DFT results

| compound | space group | functional | real part of the dielectric function at 633 nm | imaginary part of the relative permittivity at 633 nm |
|---|---|---|---|---|
| SrIr2PdGa4 | R-3m | r2SCAN meta-GGA | -8.2 | 17 |
| Mg3Ir2Cu | Cmmm | r2SCAN meta-GGA | -8.0 | 18 |